DFT results

Compound; Case; Theory; Remark; Bond length O-H (q = +3) [angstrom]; Harmonic O-H stretching-mode wavenumber (q = +3) [1/cm]; Fundamental O-H stretch frequency (anharmonic), charge state +3 [1/cm]; Harmonic O–deuterium stretch wavenumber, q = +3 [1/cm]; Anharmonic fundamental O–²H stretch wavenumber, charge state +3 [1/cm]
V_O + H near the interface of a-La2O3 on a-SiO2; 6.1 Å into the amorphous La2O3 from interface 1; DFT (r2SCAN); "one site in one model; the passivant doesn't stay bonded at the defect; its depth differs with its charge; this method missed its lab check"; 0.988; 3281; 2951; 2388; 2217